DFT results

HSE06 ΔSCF run on HfO2/SiO2 on strained Si0.75Ge0.25(001) lattice-matched in plane to Si, mean line of the regular O atoms inside the amorphous SiO2 on the channel's lower face in a stack (remark: one small model of the interface; the alloy is an ordered stand-in; includes this model's interface dipole) finished: shift in oxygen 1s binding energy from the average for atoms inside the amorphous SiO2 layer atop the channel = 0.05 eV
LAK ΔSCF on r2SCAN geometries run on amorphous multicomponent oxide with In, Ga and Zn cations in a mole ratio of 4:1:1, O atom (neighbours Ga at 1.86 Å (which has 4 O), In at 2.06 Å (6 O), In at 2.17 Å (6 O); 3.73 Å from the defect) at an O vacancy holding one H (charge -1; as H on metal; the missing O was bonded to 3 In and 1 Ga; nearest metals In at 1.6 Å, In at 1.7 Å, In at 2.5 Å, In at 3.3 Å and In at 3.4 Å) (remark: not checked against measurements; a learned potential made the glass; it may ionize in a larger cell; metals trap two of the electrons, and in HSE06 such forms are almost never as stable as charge +1; without the cell's charged background, about 0.2 eV higher per unit of positive charge) finished: ΔBE(O 1s) relative to the O mean in the defect-free film = -0.43 eV
HSE06 ΔSCF on r2SCAN geometries run on amorphous In-Ga-Zn oxide (In:Ga:Zn = 2:1:3), O atom (of a hydroxyl; neighbours Zn at 1.97 Å (which has 4 O), Ga at 2.18 Å (5 O), In at 2.26 Å (6 O); H at 1.009 Å; 1.01 Å from the defect) at interstitial H (charge -1; as a hydroxyl; nearest metals Ga at 2.4 Å, Zn at 2.5 Å, Zn at 2.5 Å, In at 2.5 Å and Zn at 2.6 Å) (remark: a learned potential made the glass; it may ionize in a larger cell; metals trap two of the electrons, and in HSE06 such forms are almost never as stable as charge +1; includes a lasting rearrangement of the glass; without the cell's charged background, about 0.2 eV higher per unit of positive charge) finished: ΔBE(O 1s) relative to the O mean in the defect-free film = 0.91 eV
PBEsol ΔSCF on r2SCAN geometries run on metal-insulator-metal structure with W(110) electrodes and an amorphous Al2O3 dielectric, O atom (bonded to 1 Al at 1.77 Å and 1 W at 1.89 Å with an angle of 150°; 2.3 Å into the amorphous Al2O3 from the electrode's outer plane) in a stack (remark: atoms' shifts narrowly missed their lab check; one small model of the interface; the stack has a lower, rebuilt form; the shift's zero is unsure by a few tenths of an eV) finished: ΔBE(O 1s) vs. the mean in amorphous Al2O3 at 3–5.5 Å from the metal = -1.22 eV, initial-state contribution to the O 1s core-level shift relative to the mean line in the amorphous Al2O3 at 3 to 5.5 Å from the metal = 0.18 eV, screening contribution to the O 1s binding energy shift relative to the average at 3–5.5 Å from the metal in amorphous Al2O3 = -1.40 eV
HSE06 ΔSCF on r2SCAN geometries run on amorphous Ga2O3, O atom (neighbours Ga at 1.85 Å (which has 5 O), Ga at 1.87 Å (4 O), Ga at 1.92 Å (5 O)), defect-free, quenched sample 3 (remark: not checked against measurements; a learned potential made the glass) finished: ΔBE(O 1s) relative to the O mean in the defect-free film = -0.21 eV
r2SCAN ΔSCF run on TiN(111)/orthorhombic Hf0.5Zr0.5O2/TiN(111) stack, O atom (bonded to 2 Hf at 2.02 to 2.07 Å and 1 Zr at 2.14 Å; 3.5 Å into the orthorhombic Hf0.5Zr0.5O2 from the electrode's outer plane that the polarization points away from) in a stack (remark: atoms' shifts narrowly missed their lab check; one small model of the interface; the stack's own moments are left out; the shift's zero is unsure by a few tenths of an eV) finished: shift in oxygen 1s binding energy from the average for orthorhombic-phase Hf0.5Zr0.5O2 lying 3 to 5.5 Å from the metal electrode = -0.28 eV
r2SCAN ΔSCF run on Si2N2O in Cmc21, vacancy of Si next to interstitial H, charge -3, atom: O with 1 H at 1.00 Å and 1 Si at 1.59 Å, 1.0 Å from the defect (remark: such values missed their lab check) finished: binding-energy shift of the O 1s photoemission peak from its position in the defect-free material = -2.53 eV, initial-state component of the oxygen 1s XPS chemical shift, referenced to the defect-free host = -2.64 eV, ΔE_B(O 1s) due to final-state effects (vs. the pristine host) = 0.11 eV
LAK ΔSCF on r2SCAN geometries run on a-InGaZnO4, O atom (of a hydroxyl; neighbours Ga at 2.15 Å (which has 3 O), In at 2.30 Å (5 O), In at 2.40 Å (6 O); H at 0.973 Å; 0.97 Å from the defect) at interstitial H (charge -1; as a hydroxyl; nearest metals In at 2.5 Å, Ga at 2.6 Å, Ga at 2.7 Å, In at 2.8 Å and Ga at 2.9 Å) (remark: a learned potential made the glass; metals trap two of the electrons, and in HSE06 such forms are almost never as stable as charge +1; without the cell's charged background, about 0.2 eV higher per unit of positive charge) finished: ΔBE(O 1s) relative to the O mean in the defect-free film = 1.78 eV
r2SCAN ΔSCF run on anatase TiO2 in I41/amd, interstitial H next to interstitial H, charge +2, atom: O with 1 H at 0.98 Å and 3 Ti at 2.09 to 2.20 Å, 1.0 Å from the defect (remark: such values missed their lab check) finished: binding-energy shift of the O 1s photoemission peak from its position in the defect-free material = 1.90 eV, initial-state component of the oxygen 1s XPS chemical shift, referenced to the defect-free host = 0.93 eV, ΔE_B(O 1s) due to final-state effects (vs. the pristine host) = 0.97 eV
PBEsol ΔSCF on HSE06 geometries run on bilayer model 2 of a-SiO2 on top of a-InGaZnO4, O atom (bonded to 2 Ga at 1.92 to 2.06 Å, 1 Zn at 1.98 Å and 1 In at 2.22 Å; 5.9 Å into the amorphous InGaZnO4 from the interface) in a stack (remark: atoms' shifts narrowly missed their lab check; one small model of the interface) finished: O 1s core-level shift with respect to the mean binding energy in the a-InGaZnO4 interior = 0.32 eV, initial-state O 1s CLS (vs. a-InGaZnO4 interior average) = 0.39 eV, final-state (relaxation) component of the O 1s chemical shift referenced to the mean peak position inside the amorphous InGaZnO4 = -0.07 eV
r2SCAN ΔSCF run on MIM structure with a monoclinic HfO2(010) dielectric and TiN(001) electrodes, O atom (bonded to 1 Hf at 1.94 Å, 1 Ti at 2.00 Å and 1 Y at 2.10 Å; bonded to the added Y; 1.9 Å into the monoclinic HfO2(010) from the electrode's outer plane) at Y on Hf's site (2.8 Å into the monoclinic HfO2(010) from the electrode's outer plane) in a stack (remark: atoms' shifts narrowly missed their lab check; one small model of the interface; the stack has a lower, rebuilt form) finished: O 1s core-level shift (CLS) referenced to the same atom in the defect-free cell = -0.57 eV
RPBE ΔSCF on r2SCAN+rVV10 geometries run on Ir(111)-(2×2)-O (θ = 1/4, fcc sites), O atom (in OH; bonded to H, and to 2 Ir of the surface; donating an H bond to O) of reacted H2O2 (split into 2 × OH (on Ir)), adsorbed at an areal density of 0.98/nm² (remark: not checked against measurements; other products may be lower) finished: O 1s core-electron binding energy shift (ΔCEBE) relative to O bonded to H and O in the free H2O2 molecule, corrected by adding the adsorbate-free surface's work function = -5.15 eV